First-principles data

r2SCAN's bands with HSE06's correction to the gap (with spin-orbit coupling) run on rhombohedral SrRb₂Ge₄ (space group R3m), temperature: 900, doping: 19 finished: theoretical band gap with SOC (negative for band overlap) = 1.50 eV
r2SCAN's bands with HSE06's correction to the gap (with spin-orbit coupling) run on tetragonal SnCs (space group P4₂/nmc), temperature: 300, doping: 20 finished: theoretical band gap with SOC (negative for band overlap) = 1.56 eV